First-principles data

- an isolated pair of neutral Ni and Ge atoms, lowest electronic state found, spin-unrestricted: scalar-relativistic r2SCAN twice the total spin projection (2S_z) at 1.3 Å 2, twice the total spin projection (2S_z) at 1.4 Å 0.00, twice the total spin projection (2S_z) at 1.5 Å 0.00, twice the total spin projection (2S_z) at 1.6 Å 0.00, twice the total spin projection (2S_z) at 1.8 Å 0.00
- gold adatom on a free-standing trigonal-prismatic (2H) WTe2 monolayer: HSE06 (remark: such sites, shapes and spins missed their lab check) out-of-plane height of Au above the monolayer's outer atomic plane in the 0 charge state 2.15 Å, q_Bader(Au), charge state 0 -0.22 e, total spin moment, charge state -1 0.0 μ_B, shortest Au–Te bond length, charge state -1 3.02 Å, out-of-plane height of Au above the monolayer's outer atomic plane in the -1 charge state 2.26 Å, q_Bader(Au), charge state -1 -0.51 e
- antipolar o-Hf0.5Zr0.5O2 (Pbca) with 3.12% Ca cation substitution compensated by 1.56% vacancies on the O sublattice, in-plane cell vectors of the polar phase's (111) plane scaled by 0% biaxial strain, own orientation of lowest energy, one special quasi-random Zr16Hf15CaO63 cell: PBEsol (remark: not checked against measurements) energy relative to the polar orthorhombic Pca2_1 film -11.1 meV per formula unit
- rearranged bare β-Si3N4(0001) after 3-for-1 replacement of nitrogen by fluorine (5.3 N replaced per nm²), reaction N(surface) + 3/2 F2(g) → 3 F(surface) + 1/2 N2(g), 1.50 nm² slab cell: r2SCAN+rVV10 (remark: not checked against measurements; a rebuilt layer, which a real surface needn't reach; its edge-sharing tetrahedra may be unusually reactive) mean energy change of the reaction on going from zero to this coverage -13.31 eV
- gas-phase reaction (CH3)3CNH2 → CH3C(CH2)CH3 + NH3: optB88-vdW//PBE0-D3(BJ) (remark: not checked against measurements) reaction enthalpy at 298 K 53.7 kJ mol⁻¹
- hydrolysis of the Si-Si bond in SiH(SiH3)(OH)-SiH3 (a cluster model of silicon) in aqueous solution, +3 explicit H2O, pure H2O, associative: LC-ωPBE-D3(BJ)/SMD//B3LYP-D4 (remark: this method missed its lab check) G_rel of the reactant complex (RC) at 25 °C, with the infinitely separated reactants set to zero 11.8 kJ mol⁻¹, ΔG of the first intermediate (adduct) vs. separated reactants at 25 °C 97.4 kJ mol⁻¹, ΔG(separated reactants → TS2) for Si–Si bond cleavage at 25 °C 114.8 kJ mol⁻¹, free energy of intermediate 2, with the bond cleaved and a new group on the centre, relative to the isolated reactants at 25 °C 97.4 kJ mol⁻¹, relative Gibbs energy of the third transition state (hydrogen transfer, 25 °C, separated reactants = 0) 101.5 kJ mol⁻¹, relative free energy of the product complex (PC) at 25 °C, with the sum of the isolated reactants set to zero -74.1 kJ mol⁻¹
- t-phase HfO2 (space group P42/nmc) with 6.25 cation% Si, in-plane cell vectors of the polar phase's (111) plane scaled by -3% biaxial strain, own orientation of lowest energy, one special quasi-random Hf30Si2O64 cell: r2SCAN+rVV10 (remark: the tetragonal cell is distorted, and is tetragonal only on average) mass per unit volume 10.112 g/cm^3, effective polar-mode frequency 303 1/cm
- CH2NH(a) → CH2N(a) + H(a) on the Ru(10-15) facet: RPBE//rev-vdW-DF2 intrinsic activation energy of the surface step, from the adsorbed reactant 1.26 eV, transition-state energy relative to the gas-phase reactant -0.37 eV
- reaction AlHBr2(a) → AlHBr(a) + Br(a) on Al-terminated γ-TiAl(110): rev-vdW-DF2 (remark: this method missed its lab check) intrinsic activation energy of the surface step, from the adsorbed reactant 0.32 eV, transition-state energy relative to the gas-phase reactant -1.78 eV
- SiI3 adsorbed on Si-terminated Mo5Si3(110): rev-vdW-DF2 (remark: this method missed its lab check; some starts fell apart, so it may be short-lived) E_form (ref. HI(g), SiH4(g), H2(g)) -3.66 eV
- CO2 adsorbed at the fluorinated (-111) face of monoclinic HfO2, 18.3 F per square nanometre, molecularly adsorbed at 0.76 per nm²: r2SCAN+rVV10 (remark: the surface is metastable, as it has a lower form) Q_Bader(adsorbate), net 0.03 e, VL shift upon adsorption -0.25 eV
- α-quartz silicon(IV) oxide [P3_221], C-on-Si substitution paired with a Sn-on-Si substitution, charge +1, C1 symmetry, local vibrational mode: the highest of 2: r2SCAN KE(defect C)/KE(mode) 0.69, normalized kinetic energy distribution (KED) weight in the mode for a neighboring O atom 1.27 Å away from the defect's C 0.17, normalized kinetic energy distribution (KED) weight in the mode for a neighboring O atom 1.28 Å away from the defect's C 0.10, angle between the c axis and the displacement of the defect C atom 61 degrees
- wurtzite zinc monoxide, P-on-Zn substitution: DD-RSH-CAM (remark: this charge state isn't settled) d_min(P–O), q = +3 1.55 Å, P displacement from the ideal lattice site, charge state +3 0.02 Å
- the gas-phase reaction HF + cyclo[OSiH2OSiH2OSiH2OSiH2] → HOSiH2OSiH2OSiH2OSiH2F, second reactant: a molecular model of a siloxane ring of four Si; surface modeled: silica: ωB97M-V//ωB97X-D3(BJ) quantum tunnelling correction factor at 100 °C from the Eckart model for the highest transition state 1.3, quantum tunnelling correction factor at 200 °C from the Eckart model for the highest transition state 1.2, quantum tunnelling correction factor at 300 °C from the Eckart model for the highest transition state 1.1, quantum tunnelling correction factor at 400 °C from the Eckart model for the highest transition state 1.1
- pair of neutral Mn and Kr atoms in vacuum, head-on approach along the lowest potential curve found, at the stated c.m. energy: scalar-relativistic r2SCAN (remark: not checked against measurements) minimum internuclear distance at a collision energy of 1000 eV 0.569 Å, minimum internuclear distance at a collision energy of 3000 eV 0.3932 Å
- diamond cubic elemental silicon [Fd-3m], interstitial Ir atom, charge 0, spin 1/2, about Cs symmetry, nucleus: Si with 1 Ir at 2.33 Å and 4 Si at 2.33 to 2.60 Å, with the most spin: DD-PBE0 on HSE06 geometries local spin population from Voronoi analysis 0.175 electrons
- one germanium atom incorporated on the silicon sublattice in the outermost plane of the silicon-terminated (021) face of ZrSi2, axes c < a < b: rev-vdW-DF2 height of Ge relative to the top atomic plane of the clean surface 0.11 Å, off-site relaxation distance of germanium 0.11 Å, shortest Ge–Si distance 2.43 Å, shortest Ge–Zr distance 2.86 Å, q_Bader(Ge) -0.69 e, max. host atom displacement 0.02 Å
- bare W(110) versus amorphous Si3N4 with 4.3 NH2 and 4.3 NH per nm², initial uptake of MoCl5 after the inhibitor diethyl disulfide (100 Pa; a full layer wherever it stays), precursor at 10 Pa: transition-state theory on optB88-vdW//r2SCAN+rVV10 (no better than guessing on published processes) (remark: r2SCAN+rVV10 missed its lab check on sticking probabilities; first steps on ideal surfaces, not a film's selectivity; one patch of a glass that a learned potential made; the slab has a lower form; this approach missed its lab check on selectivity; uptake on Si3N4 may be too high; uptake on W(110) is rough) log10 of the uptake selectivity for W(110) over Si3N4 (ratio of rates) at 250 °C 0.0, log10 of the uptake selectivity for W(110) over Si3N4 (ratio of rates) at 400 °C 0.0, log10 of the uptake selectivity for W(110) over Si3N4 (ratio of rates) at 550 °C 0.4
- gaseous TaCl3(NH2)⁻, singlet, anion of: amidotrichlorotantalum: B2GP-PLYP-D3(BJ)//ωB97X-D3(BJ) Eel(S = 1) − Eel(S = 0) 0.18 eV
- the reaction Ti(C2H5)I3* → Ti(C2H4)I3* + H* on Al-terminated Al3Ti(110): r2SCAN+rVV10//rev-vdW-DF2 (remark: the same calculation in rev-vdW-DF2 missed its lab check; may include the slab's own magnetism; further bonds break past the saddle) intrinsic activation energy of the surface step, from the adsorbed reactant 0.88 eV
- dissociation step *CH3N(CH2)CH2CH2N(CH3)CH3 → *CH3N(CH3)CH2CH2NCH3 + *CH2 on the (111) facet of NiSi terminated by both Ni and Si: RPBE//rev-vdW-DF2 intrinsic activation energy of the surface step, from the adsorbed reactant 0.74 eV
- LaCu4P3 [P4/nmm], r2SCAN structure: r2SCAN+SOC ballistic conductance per unit area across the (001) plane 0.172 ×10¹⁵ S/m², ballistic conductance per unit area across the (100) plane 0.215 ×10¹⁵ S/m², ballistic conductance per unit area across the (110) plane 0.232 ×10¹⁵ S/m², ballistic conductance per unit area across the (101) plane 0.225 ×10¹⁵ S/m², ballistic conductance per unit area across the (111) plane 0.237 ×10¹⁵ S/m²
- bixbyite indium sesquioxide, interstitial K atom: r2SCAN Bader charge on K for defect charge state q = +1 0.73 e
- hydrogen at an interstitial site near the interface of nitrided SiO2 with the polar basal faces of 4H-SiC, 1.0 Å into the 4H-SiC from interface 1, the Si face, (0001), of 4H-SiC against nitrided SiO2, bonded to 1 C + 1 Si at charge +1, bonded to 2 Si at charge -1: HSE06 (remark: one site in one model) total spin magnetisation in charge state 0 1 μ_B, closest-neighbor bond length of the H atom, to C, charge state 0 1.097 Å, partial charge of the hydrogen atom from intrinsic atomic orbitals, charge state 0 0.14 e, largest Hirshfeld-projected spin on any one atom, an Si atom, charge state 0 0.41 μ_B